First-principles data

## PdMg3 in Pm-3m, (111) surface, 12.0 Å film
SevenNet-0 (machine-learned potential) results
surface energy γ: 0.68 J m⁻²

## B27 titanium monosilicide, (100) surface plane, 9.7 Å film
DFT (PBEsol) results
surface energy γ: 2.60 J m⁻²

## AlCu in R-3m, (10-10) surface, 5.6 Å film
AM05 results
remark: doubtful: it includes the strain energy of another functional's geometry
surface energy γ: 1.46 J m⁻²

## 4H hexagonal metallic silver, (0001) surface plane, 12.1 Å film
MACE-MPA-0 (machine-learned potential) results
surface energy γ: 0.70 J m⁻²
observed: Ag (Fm-3m): mean surface energy = 1.14 J/m² (crystal-vapor)

## NiAs-type vanadium monophosphide, (10-10) surface plane, 8.0 Å film
MACE-MPA-0 (machine-learned potential) results
surface energy γ: 1.65 J m⁻²

## Föppl-structure dilithium peroxide, (11-20) surface plane, 7.9 Å film
PBEsol+D3 results
remark: doubtful: it includes the strain energy of another functional's geometry
surface energy γ: 1.23 J m⁻²

## rhombohedral CdGeN$_2$ (cadmium germanium nitride) in R3m, #160, (11-20) surface plane, 10.0 Å film
DFT-LDA results
remark: doubtful: it includes the strain energy of another functional's geometry
surface energy γ: 0.85 J m⁻²

## trirutile magnesium ditantalate, (001) surface plane, 9.2 Å film
DFT-LDA results
remark: doubtful: it includes the strain energy of another functional's geometry
surface energy γ: 2.51 J m⁻²

## monoclinic niobium vanadium arsenide NbVAs$_4$ in Cm, #8, (010) surface plane, 6.7 Å film
PET-OMat-S (machine-learned potential) results
surface energy γ: 1.36 J m⁻²

## orthorhombic TaW$_2$ intermetallic in Fmmm, #69, (010) surface plane, 11.5 Å film
DFT (PBE) results
surface energy γ: 2.99 J m⁻²

## rhombohedral C1 O1 V2 in R-3m, #166, (11-20) surface plane, 4.4 Å film
DFT (PBEsol) results
surface energy γ: 2.72 J m⁻²

## α-aluminium oxide in R-3c, #167, (0001) surface plane, 8.7 Å film
SevenNet-l3i5 (machine-learned potential) results
surface energy γ: 1.54 J m⁻²
observed: Al2O3 (R-3c): mean surface energy = 1 J/m² (from equilibrium with liquid nickel, sessile drop)